Simulation summary

With r2SCAN, we obtain for UTaC2 in P63/mmc a net moment of 0.0 μB per atom.

With vdW-DF-cx, we obtain for ZrTe2 in P-3m1 a net moment of 0.0 μB per atom.

Calculations on CsAg7Cd8 in P-31m with r2SCAN+rVV10 yield a net moment of 0.0 μB per atom.

With r2SCAN+rVV10, we obtain for Ga3O4F in P-3 a net moment of 0.0 μB per atom.

With r2SCAN+rVV10, we obtain for VTeO4F in P21 a net moment of 0.0 μB per atom.

With r2SCAN, we obtain for Mn2FeOs2Ir in P4/mmm a net moment of 0.0 μB per atom.

With r2SCAN, we obtain for Mg2CdS3 in Fdd2 a net moment of 0.0 μB per atom.

With r2SCAN+rVV10, we obtain for As2TeSe2 in Pnma a net moment of 0.0 μB per atom.